Relaxed structures from a DFT study of Cd on Si's site at the 30° Shockley partial in Si (Fd-3m)

They can include metastable forms and reference structures, such as a clean host or a free molecule. Learned potentials proposed many of the starting structures, and made any amorphous part.

The defect in the dipole's cell (CdSi575), relaxed in r2SCAN:
576
Lattice="20.5541 -18.8822 0.9265 19.5229 18.8822 -0.7957 0 0 15.3992" pbc="T T T"
Si 11.992 9.021 -0.312
Si 27.564 9.835 -0.267
Si 25.38 6.677 -0.169
Si 25.36 9.026 -0.182
Si 14.235 9.794 -0.198
Si 14.263 12.157 -0.177
Si 16.553 3.529 -0.082
Si 23.227 3.531 -0.061
Si 16.501 5.884 -0.149
Si 23.172 5.884 -0.12
Si 18.726 6.664 -0.12
Si 18.707 9.02 -0.138
Si 20.93 9.805 -0.134
Si 20.94 12.162 -0.109
Si 16.5 12.946 -0.12
Si 23.158 12.95 -0.134
Si 16.561 15.307 -0.052
Si 23.194 15.306 -0.071
Si 21.021 2.74 -0.039
Si 18.801 16.103 -0.025
Si 12.383 -0.411 0.14
Si 18.925 -0.398 0.085
Si 14.556 0.388 0.07
Si 21.133 0.387 0.069
Si 12.425 -2.778 0.264
Si 25.76 -2.751 0.271
Si 28.084 -6.673 0.415
Si 10.289 -6.032 0.432
Si 10.286 -3.725 0.433
Si 30.322 -5.861 0.524
Si 30.325 -3.479 0.48
Si 8.046 -6.718 0.552
Si 5.877 -2.769 0.665
Si 32.593 -2.732 0.822
Si 5.955 -0.39 0.841
Si 3.791 0.41 0.929
Si 39.533 -0.409 1.042
Si 37.333 0.396 1.083
Si 32.79 -0.383 1.237
Si 4.061 2.764 1.155
Si 6.33 3.529 1.24
Si 6.374 5.893 1.318
Si 33.102 3.6 1.415
Si 33.125 5.942 1.465
Si 8.624 6.643 1.52
Si 30.89 2.881 1.646
Si 28.68 6.758 1.628
Si 28.678 9.087 1.641
Si 10.876 9.829 1.588
Si 9.188 -0.623 1.714
Si 10.95 2.692 1.681
Si 13.137 5.875 1.684
Si 15.36 9.018 1.739
Si 13.175 3.513 1.764
Si 26.532 3.556 1.814
Si 19.843 5.879 1.814
Si 26.495 5.91 1.752
Si 15.369 6.659 1.762
Si 22.059 6.664 1.806
Si 22.037 9.017 1.788
Si 17.59 9.804 1.783
Si 24.252 9.804 1.752
Si 17.609 12.164 1.807
Si 24.253 12.152 1.773
Si 19.837 12.951 1.824
Si 17.683 2.741 1.867
Si 24.339 2.749 1.872
Si 19.899 3.524 1.875
Si 19.89 15.308 1.891
Si 22.114 16.107 1.876
Si 15.604 -0.4 2.044
Si 22.255 -0.403 2.004
Si 28.81 -0.385 2.008
Si 11.249 0.367 2.037
Si 17.811 0.39 2.009
Si 24.449 0.394 1.99
Si 17.946 -16.12 2.075
Si 20.177 -15.324 2.063
Si 20.23 -12.966 2.141
Si 20.179 -3.538 2.118
Si 15.73 -2.753 2.129
Si 22.396 -2.755 2.13
Si 15.814 -12.162 2.193
Si 22.462 -12.182 2.162
Si 15.818 -9.811 2.223
Si 22.481 -9.822 2.195
Si 18.034 -9.029 2.188
Si 24.714 -9.044 2.246
Si 18.014 -6.675 2.179
Si 24.706 -6.683 2.229
Si 13.572 -5.903 2.24
Si 20.231 -5.893 2.172
Si 13.531 -3.551 2.191
Si 26.899 -3.534 2.238
Si 11.386 -9.059 2.344
Si 26.937 -5.897 2.311
Si 9.171 -2.882 2.324
Si 29.123 -2.714 2.327
Si 30.875 0.618 2.255
Si 29.199 -9.858 2.408
Si 11.376 -6.722 2.368
Si 31.452 -6.674 2.477
Si 6.94 -5.948 2.496
Si 6.96 -3.611 2.541
Si 33.701 -5.915 2.659
Si 33.746 -3.549 2.727
Si 7.258 0.367 2.691
Si 36.013 -2.78 2.804
Si 2.715 -0.406 2.841
Si 0.524 0.399 2.885
Si 36.284 -0.423 3.008
Si 34.117 0.382 3.077
Si 7.476 2.706 3.148
Si 34.192 2.762 3.287
Si 32.024 6.717 3.413
Si 9.747 3.431 3.536
Si 29.787 3.724 3.543
Si 9.752 5.821 3.479
Si 29.782 6.036 3.542
Si 11.994 9.022 3.539
Si 11.988 6.643 3.582
Si 14.233 9.804 3.649
Si 27.572 9.836 3.588
Si 14.32 2.734 3.731
Si 27.651 2.774 3.732
Si 16.497 5.876 3.703
Si 23.177 5.886 3.732
Si 18.722 6.662 3.731
Si 25.385 6.683 3.683
Si 18.707 9.019 3.71
Si 25.364 9.033 3.669
Si 20.93 9.806 3.716
Si 14.257 12.173 3.669
Si 20.945 12.164 3.738
Si 16.498 12.948 3.733
Si 23.166 12.954 3.713
Si 21.024 2.742 3.813
Si 16.547 3.52 3.772
Si 23.229 3.532 3.793
Si 16.552 15.307 3.803
Si 23.216 15.311 3.773
Si 18.792 16.103 3.828
Si 18.954 -0.397 3.933
Si 25.526 -0.399 3.947
Si 21.155 0.389 3.925
Si 27.697 0.406 3.901
Si 21.269 -16.116 3.981
Si 16.876 -15.317 4.029
Si 23.512 -15.322 4.012
Si 19.06 -2.751 4.034
Si 12.232 -0.428 4.047
Si 14.446 0.385 3.952
Si 16.911 -12.959 4.1
Si 23.571 -12.963 4.09
Si 19.132 -12.174 4.077
Si 19.143 -9.817 4.11
Si 21.366 -9.035 4.117
Si 21.35 -6.678 4.106
Si 16.903 -5.892 4.105
Si 23.575 -5.899 4.138
Si 16.852 -3.54 4.055
Si 23.526 -3.543 4.077
Si 12.419 -2.773 4.122
Si 25.746 -2.747 4.125
Si 25.814 -12.189 4.159
Si 12.507 -9.833 4.238
Si 25.841 -9.822 4.184
Si 14.712 -9.029 4.158
Si 14.693 -6.679 4.153
Si 28.082 -9.044 4.304
Si 28.092 -6.664 4.26
Si 10.245 -5.909 4.29
Si 10.227 -3.549 4.297
Si 30.347 -3.456 4.306
Si 8.04 -6.705 4.407
Si 30.332 -5.845 4.36
Si 5.917 -2.786 4.507
Si 32.635 -2.739 4.648
Si 6.13 -0.426 4.627
Si 3.922 0.394 4.731
Si 30.94 0.619 4.721
Si 39.507 -0.411 4.93
Si 32.997 -0.404 4.981
Si 37.321 0.396 4.98
Si 4.078 2.757 4.995
Si 6.342 3.519 5.073
Si 33.134 3.616 5.237
Si 6.382 5.887 5.159
Si 33.138 5.953 5.314
Si 30.933 2.876 5.369
Si 8.629 6.643 5.365
Si 10.874 9.838 5.434
Si 10.922 2.679 5.545
Si 13.127 5.864 5.537
Si 28.689 6.744 5.497
Si 28.682 9.078 5.499
Si 13.159 3.498 5.619
Si 26.498 5.906 5.601
Si 15.362 6.652 5.609
Si 15.358 9.013 5.582
Si 22.035 9.018 5.638
Si 17.59 9.8 5.631
Si 24.249 9.803 5.603
Si 24.247 12.152 5.628
Si 29.007 -0.348 5.741
Si 17.686 2.742 5.716
Si 24.348 2.747 5.724
Si 19.901 3.527 5.726
Si 26.543 3.553 5.656
Si 19.844 5.881 5.664
Si 22.059 6.665 5.655
Si 17.613 12.159 5.653
Si 19.842 12.95 5.671
Si 19.897 15.307 5.734
Si 22.124 16.108 5.717
Si 17.833 0.391 5.839
Si 17.955 -16.117 5.937
Si 20.181 -15.318 5.923
Si 15.636 -0.401 5.854
Si 22.258 -0.401 5.877
Si 24.455 0.393 5.868
Si 20.234 -12.96 5.995
Si 15.825 -12.153 6.04
Si 22.463 -12.173 6.016
Si 22.486 -9.814 6.046
Si 18.038 -9.024 6.04
Si 18.016 -6.672 6.033
Si 20.233 -5.89 6.025
Si 13.537 -3.554 6.04
Si 20.181 -3.536 5.972
Si 15.735 -2.754 5.972
Si 22.398 -2.754 5.984
Si 11.092 0.348 5.987
Si 15.823 -9.804 6.074
Si 24.72 -9.034 6.097
Si 24.717 -6.67 6.077
Si 13.577 -5.906 6.082
Si 26.926 -3.51 6.079
Si 11.388 -9.063 6.168
Si 11.38 -6.727 6.168
Si 26.953 -5.879 6.156
Si 29.162 -2.687 6.155
Si 29.201 -9.856 6.255
Si 31.448 -6.661 6.324
Si 9.144 -2.87 6.303
Si 6.93 -5.943 6.352
Si 6.941 -3.609 6.421
Si 33.697 -5.91 6.512
Si 33.743 -3.543 6.585
Si 2.784 -0.405 6.643
Si 7.089 0.395 6.645
Si 36.005 -2.772 6.662
Si 0.594 0.399 6.699
Si 36.2 -0.408 6.889
Si 9.141 -0.618 6.957
Si 34.011 0.42 6.96
Si 7.445 2.724 7.018
Si 34.167 2.783 7.142
Si 9.743 5.827 7.332
Si 32.03 6.724 7.262
Si 9.73 3.439 7.392
Si 29.847 3.59 7.359
Si 29.821 5.941 7.373
Si 11.982 6.646 7.432
Si 11.991 9.025 7.385
Si 27.56 9.845 7.426
Si 25.381 6.675 7.53
Si 25.361 9.025 7.516
Si 14.235 9.795 7.493
Si 14.265 12.157 7.507
Si 14.332 2.734 7.578
Si 27.671 2.777 7.572
Si 16.552 3.53 7.62
Si 23.231 3.53 7.641
Si 16.5 5.885 7.552
Si 23.173 5.883 7.581
Si 18.724 6.666 7.581
Si 18.706 9.022 7.562
Si 20.929 9.807 7.567
Si 20.938 12.163 7.592
Si 16.503 12.945 7.577
Si 23.156 12.952 7.567
Si 16.566 15.304 7.646
Si 23.192 15.308 7.63
Si 27.882 0.432 7.692
Si 21.024 2.74 7.663
Si 18.806 16.104 7.673
Si 21.285 -16.116 7.829
Si 12.38 -0.411 7.841
Si 18.93 -0.397 7.795
Si 25.665 -0.389 7.764
Si 14.553 0.388 7.772
Si 21.139 0.387 7.785
Si 16.866 -15.316 7.882
Si 23.525 -15.323 7.855
Si 23.578 -12.963 7.935
Si 19.132 -12.172 7.929
Si 16.846 -3.535 7.907
Si 23.545 -3.532 7.925
Si 19.055 -2.75 7.885
Si 16.91 -12.957 7.952
Si 25.821 -12.194 8.004
Si 19.147 -9.814 7.96
Si 25.845 -9.824 8.032
Si 14.709 -9.029 8.01
Si 21.371 -9.03 7.968
Si 14.685 -6.68 8.006
Si 21.359 -6.672 7.955
Si 16.896 -5.889 7.957
Si 23.587 -5.89 7.986
Si 12.425 -2.777 7.964
Si 25.774 -2.742 7.97
Si 12.495 -9.813 8.088
Si 28.093 -6.661 8.109
Si 10.288 -6.031 8.131
Si 10.285 -3.724 8.133
Si 28.084 -9.043 8.152
Si 8.044 -6.71 8.248
Si 30.328 -5.837 8.212
Si 30.338 -3.444 8.158
Si 5.875 -2.767 8.368
Si 32.617 -2.734 8.507
Si 5.95 -0.388 8.543
Si 3.785 0.411 8.632
Si 39.571 -0.411 8.745
Si 37.388 0.396 8.782
Si 32.913 -0.395 8.873
Si 4.06 2.764 8.856
Si 6.329 3.529 8.94
Si 6.373 5.893 9.018
Si 33.125 3.618 9.11
Si 33.139 5.955 9.167
Si 8.623 6.644 9.219
Si 30.911 2.922 9.314
Si 28.686 6.756 9.289
Si 28.68 9.084 9.32
Si 10.873 9.836 9.284
Si 9.185 -0.622 9.413
Si 10.949 2.693 9.38
Si 13.135 5.877 9.383
Si 26.505 5.903 9.442
Si 15.357 9.024 9.436
Si 13.173 3.514 9.464
Si 26.555 3.548 9.503
Si 19.843 5.88 9.514
Si 15.367 6.663 9.461
Si 22.06 6.665 9.505
Si 22.037 9.018 9.488
Si 17.589 9.806 9.483
Si 24.252 9.803 9.45
Si 17.606 12.165 9.509
Si 24.253 12.152 9.473
Si 19.835 12.952 9.526
Si 17.683 2.743 9.567
Si 24.36 2.746 9.565
Si 19.9 3.526 9.575
Si 19.887 15.309 9.594
Si 22.112 16.107 9.579
Si 15.602 -0.4 9.745
Si 22.307 -0.396 9.705
Si 28.934 -0.349 9.697
Si 11.246 0.367 9.737
Si 17.808 0.391 9.71
Si 24.526 0.394 9.683
Si 17.958 -16.117 9.783
Si 20.184 -15.32 9.769
Si 20.237 -12.962 9.844
Si 20.188 -3.532 9.817
Si 15.73 -2.753 9.829
Si 22.408 -2.75 9.828
Si 31.024 0.655 9.761
Si 15.825 -12.151 9.893
Si 22.467 -12.177 9.864
Si 15.825 -9.803 9.923
Si 22.487 -9.817 9.895
Si 18.04 -9.022 9.888
Si 24.721 -9.038 9.945
Si 18.02 -6.669 9.878
Si 24.716 -6.674 9.926
Si 13.572 -5.902 9.939
Si 20.238 -5.887 9.871
Si 13.53 -3.55 9.891
Si 26.929 -3.518 9.933
Si 11.387 -9.058 10.042
Si 26.95 -5.885 10.008
Si 9.17 -2.882 10.024
Si 29.16 -2.693 10.03
Si 29.198 -9.857 10.105
Si 11.376 -6.721 10.066
Si 31.447 -6.663 10.172
Si 6.94 -5.949 10.196
Si 6.96 -3.612 10.242
Si 33.706 -5.935 10.346
Si 33.762 -3.58 10.406
Si 7.255 0.367 10.392
Si 36.021 -2.78 10.501
Si 2.716 -0.406 10.551
Si 0.525 0.397 10.599
Si 36.327 -0.427 10.696
Si 34.159 0.359 10.749
Si 7.475 2.706 10.848
Si 34.168 2.741 10.994
Si 32.024 6.723 11.111
Si 9.746 3.431 11.236
Si 29.783 3.769 11.215
Si 9.75 5.822 11.178
Si 29.771 6.067 11.214
Si 11.99 9.025 11.236
Si 11.986 6.645 11.28
Si 27.578 9.822 11.281
Si 14.319 2.735 11.43
Si 27.665 2.786 11.434
Si 16.495 5.88 11.402
Si 23.183 5.884 11.427
Si 18.721 6.663 11.43
Si 25.392 6.68 11.375
Si 18.706 9.02 11.41
Si 25.367 9.029 11.365
Si 14.23 9.805 11.35
Si 20.93 9.807 11.415
Si 14.252 12.173 11.373
Si 20.944 12.164 11.439
Si 16.493 12.948 11.436
Si 23.166 12.952 11.413
Si 21.031 2.743 11.508
Si 16.545 3.523 11.47
Si 23.239 3.529 11.484
Si 16.545 15.308 11.508
Si 23.215 15.31 11.474
Si 18.785 16.103 11.532
Si 18.964 -0.395 11.626
Si 21.17 0.39 11.611
Si 27.826 0.426 11.642
Si 21.27 -16.117 11.686
Si 16.857 -15.325 11.732
Si 23.513 -15.323 11.715
Si 19.063 -2.749 11.731
Si 12.229 -0.428 11.746
Si 25.616 -0.394 11.654
Si 14.442 0.386 11.651
Si 16.908 -12.965 11.801
Si 23.57 -12.965 11.791
Si 19.129 -12.176 11.778
Si 19.143 -9.817 11.81
Si 21.368 -9.033 11.816
Si 21.355 -6.674 11.804
Si 16.906 -5.89 11.804
Si 23.583 -5.895 11.836
Si 16.854 -3.538 11.753
Si 23.539 -3.534 11.774
Si 12.418 -2.774 11.821
Si 25.77 -2.748 11.822
Si 25.813 -12.192 11.86
Si 12.509 -9.829 11.937
Si 25.839 -9.825 11.884
Si 14.714 -9.024 11.857
Si 14.695 -6.676 11.852
Si 28.08 -9.049 12.004
Si 28.088 -6.672 11.961
Si 10.245 -5.911 11.989
Si 10.226 -3.551 11.996
Si 30.344 -3.468 12.023
Si 8.043 -6.716 12.103
Si 30.324 -5.854 12.066
Si 5.917 -2.789 12.209
Si 32.657 -2.838 12.344
Si 6.131 -0.428 12.331
Si 3.923 0.392 12.437
Cd 30.88 0.606 12.401
Si 33.086 -0.565 12.599
Si 39.49 -0.411 12.645
Si 37.295 0.389 12.696
Si 4.079 2.755 12.696
Si 6.343 3.518 12.774
Si 33.08 3.599 12.936
Si 6.381 5.885 12.859
Si 33.127 5.941 13.011
Si 30.823 3.005 13.109
Si 8.627 6.64 13.065
Si 10.872 9.831 13.136
Si 10.923 2.679 13.245
Si 13.126 5.866 13.236
Si 28.692 6.736 13.199
Si 28.683 9.07 13.2
Si 13.159 3.499 13.318
Si 26.497 5.91 13.3
Si 15.361 6.655 13.31
Si 15.356 9.017 13.285
Si 22.037 9.016 13.336
Si 17.589 9.8 13.332
Si 24.252 9.8 13.3
Si 24.249 12.149 13.327
Si 17.687 2.743 13.412
Si 24.348 2.749 13.421
Si 19.903 3.526 13.42
Si 26.542 3.558 13.353
Si 19.846 5.88 13.361
Si 22.062 6.664 13.35
Si 17.611 12.16 13.355
Si 19.84 12.95 13.372
Si 19.894 15.307 13.435
Si 22.122 16.107 13.417
Si 15.636 -0.4 13.549
Si 17.834 0.392 13.529
Si 24.471 0.395 13.548
Si 17.941 -16.123 13.637
Si 20.171 -15.323 13.624
Si 22.267 -0.4 13.56
Si 28.923 -0.414 13.641
Si 20.227 -12.966 13.696
Si 15.815 -12.155 13.737
Si 22.458 -12.179 13.716
Si 22.48 -9.82 13.746
Si 18.037 -9.025 13.739
Si 18.016 -6.672 13.731
Si 20.234 -5.89 13.723
Si 13.537 -3.555 13.739
Si 20.182 -3.535 13.669
Si 15.735 -2.754 13.67
Si 22.401 -2.753 13.679
Si 11.094 0.348 13.687
Si 15.82 -9.805 13.773
Si 24.714 -9.044 13.797
Si 24.707 -6.683 13.777
Si 13.577 -5.907 13.782
Si 26.91 -3.54 13.781
Si 11.387 -9.065 13.867
Si 11.379 -6.728 13.868
Si 26.94 -5.903 13.858
Si 29.15 -2.738 13.894
Si 29.198 -9.86 13.956
Si 31.441 -6.672 14.03
Si 9.145 -2.872 14.002
Si 6.934 -5.952 14.051
Si 6.944 -3.617 14.12
Si 33.691 -5.929 14.228
Si 33.739 -3.568 14.312
Si 2.777 -0.406 14.348
Si 7.094 0.395 14.344
Si 35.989 -2.776 14.367
Si 0.583 0.396 14.407
Si 36.109 -0.406 14.587
Si 9.145 -0.62 14.658
Si 33.867 0.402 14.661
Si 7.447 2.724 14.718
Si 34.12 2.762 14.833
Si 9.744 5.826 15.033
Si 32.02 6.719 14.962
Si 9.732 3.439 15.092
Si 29.806 3.62 15.116
Si 29.801 5.962 15.111
Si 11.983 6.643 15.132
Si 14.333 2.735 15.276
Si 27.637 2.783 15.287
Si 21.282 -16.118 15.527
Si 25.58 -0.399 15.49
Si 27.769 0.431 15.452
Si 16.832 -15.331 15.576
Si 23.523 -15.326 15.554
Si 16.893 -12.97 15.649
Si 23.575 -12.967 15.634
Si 19.118 -12.181 15.627
Si 16.845 -3.536 15.605
Si 23.532 -3.54 15.624
Si 19.054 -2.751 15.582
Si 25.818 -12.198 15.704
Si 19.139 -9.822 15.66
Si 25.84 -9.83 15.732
Si 14.706 -9.031 15.709
Si 21.364 -9.037 15.667
Si 14.684 -6.681 15.705
Si 21.351 -6.679 15.655
Si 16.895 -5.89 15.655
Si 23.578 -5.899 15.686
Si 12.492 -9.817 15.788
Si 28.079 -9.051 15.854
